First-principles data

[HSE06 on r²SCAN geometries] amorphous Ga-Zn oxide (Ga:Zn = 2:1), O atom (bonded to 1 Ga and 2 Zn; to 2 Ga and 2 Zn without the defect; 2.16 Å from the defect) at an O vacancy holding one H (charge +1; as H on metal; the missing O was bonded to 2 Ga and 2 Zn; nearest metals Ga at 2.2 Å, Zn at 2.4 Å, Ga at 2.4 Å, Zn at 2.6 Å and Ga at 3.5 Å) (remark: such values missed their lab check; a learned potential made the glass): ¹⁷O C_Q = -4.53 MHz
[DD-PBE0 on HSE06 geometries] wurtzite gallium nitride, scandium dopant on a gallium site complexed with a manganese dopant on a gallium site, charge +1, spin 3/2, about Cs symmetry, nucleus: Ga with 4 N at 1.93 to 1.98 Å, 3.25 Å from the atom with the most spin, mean of 2 alike (remark: the sign means little, as η is near 1): ⁶⁹Ga nuclear quadrupole coupling eQV_zz/h = 8.57 MHz
[HSE06 hybrid DFT] regular Hf-O bond near the interface of HfO2-covered GaN(0001), 1.4 Å into the amorphous HfO2 from interface 1, the Ga face, (0001), of GaN against HfO2, total charge 0, reaction: among the atoms of Hf-O + H2, a step that breaks H-H and forms O-H, Hf-H and Hf-H (remark: one path at one site in one model; not checked against measurements): formation energy of the initial state from the neutral site and gas-phase H2 = 1.27 eV, EFS relative to neutral site + H2(g) = 1.14 eV
[r²SCAN ΔSCF on r²SCAN+rVV10 geometries] β-Si3N4(0001) surface with 6.0 NH2 and 6.0 NH groups per nm², Ti atom (bonded to 4 O, and to N of the surface) of intact adsorbed Ti(OMe)4, at a coverage of 0.67/nm² (remark: its lab check passed, but had no case like this; its calibration, in a metal, may not carry over; less sure, as electrons probably drifted into a level that the hole pulls down; less sure for a transition metal in a compound): binding energy Eb of the titanium 2p3/2 level with respect to the vacuum level of the surface without adsorbates (calibrated to one measured line) = 461.34 eV
[PBE0-D3(BJ) on r²SCAN+rVV10 geometries] GeO2 in non-crystalline form, one N2 molecule, min.-energy site, 1 cell, d(center–nearest atom) = 3.22 Å in pristine glass, min. contact d(N···O) = 3.02 Å (remark: not checked against measurements; a learned potential made the glass): energy of solution from the gas phase (negative if energetically favourable) = -0.31 eV
[DFT (PBEsol)] zinc-blende ZnS(110), with one H2S for each top Zn, a third of them split into SH and H, band of the rock of SH2 bonded to Zn (mixed with the wag of SH2 bonded to Zn; the higher in wavenumber of 2 such; one mode per cell) at the reacting site after the step S-H* + HfCl4 → S-HfCl3* + HCl, 1.2 nm² cell (remark: not checked against measurements; the product may have lower forms): IR intensity per cell with the field normal to the surface = 0.2 km/mol
[optB86b-vdW on r²SCAN geometries] silver [Fm-3m], nickel substitutional (remark: not checked against measurements): solution energy of Ni relative to bulk Ni = 0.71 eV
[LAK on r²SCAN geometries] gallium zinc oxide (amorphous, 1 Ga per 5 Zn), H atom (neighbours Ga at 1.64 Å (which has 3 O), Ga at 1.73 Å (3 O); nearest O at 2.31 and 2.55 Å) at an O vacancy holding one H (charge 0; as H on metal; the missing O was bonded to 2 Ga and 1 Zn; nearest metals Ga at 1.9 Å, Ga at 2.1 Å, Zn at 2.5 Å, Zn at 2.8 Å and Zn at 2.8 Å) (remark: not checked against measurements; a learned potential made the glass; it may ionize in a larger cell; this form is never the stable one in HSE06): ¹H isotropic hyperfine coupling constant = 5.5 MHz, principal hyperfine parameter Aii of ¹H (smallest in magnitude) = 4.4 MHz, ¹H A-tensor principal value (middle by absolute value) = 4.6 MHz, largest-magnitude eigenvalue of the ¹H hyperfine matrix = 7.4 MHz
[r²SCAN on HSE06 geometries] anatase titanium dioxide [I4_1/amd], nitrogen dopant on an oxygen site complexed with a nitrogen dopant on an oxygen site, charge +1, spin 1/2, about Cs symmetry, nucleus: Ti with 4 O at 1.84 to 1.93 Å and 2 N at 1.90 to 2.23 Å, 2.23 Å from the atom with the most spin (remark: not checked against measurements; this charge is never the stable one): CQ(⁴⁷Ti) = 6.71 MHz
[r²SCAN+rVV10] Be-substituted polar orthorhombic Hf0.5Zr0.5O2 with Be on 3.12% of cation sites and 1.56% of the O sites vacant to compensate it, film orientation (111), biaxial strain 0%, one Zr16Hf15BeO63 SQS, switching path: uniform, polar ↔ spacer layer swap (remark: this method missed its lab check; real films switch at far lower fields): intrinsic Ec from the steepest slope of the path (forward) = 11.4 MV/cm, intrinsic coercive field for backward switching, from the steepest slope of the energy path = 11.4 MV/cm
[r2SCAN meta-GGA] non-crystalline In–Ga–Zn oxide with [In]:[Ga]:[Zn] = 5:1:6, In atom (with a share of the trapped electrons; neighbours O at 2.07, 2.12, 2.14 and 2.16 Å; nearest metal In at 3.02 Å; 1.91 Å from the defect) at an O vacancy (charge 0; the missing O was bonded to 2 In and 2 Zn; nearest metals In at 1.8 Å, In at 1.9 Å, Zn at 2.0 Å, Zn at 2.6 Å and Ga at 3.7 Å) (remark: such values missed their lab check, which had only other elements; a learned potential made the glass): C_Q(¹¹⁵In) = 85 MHz, asymmetry parameter η of the electric field gradient tensor = 0.78
[HSE06 on r²SCAN geometries] amorphous In-Ga oxide (In:Ga = 2:1), O atom (bonded to 3 In; 3.40 Å from the defect) at an O vacancy holding one H (charge +1; as H on metal; the missing O was bonded to 2 In and 1 Ga; nearest metals Ga at 2.0 Å, In at 2.1 Å, In at 2.2 Å, In at 3.4 Å and In at 3.6 Å) (remark: such values missed their lab check; a learned potential made the glass; includes a lasting rearrangement of the glass): ¹⁷O C_Q = 6.16 MHz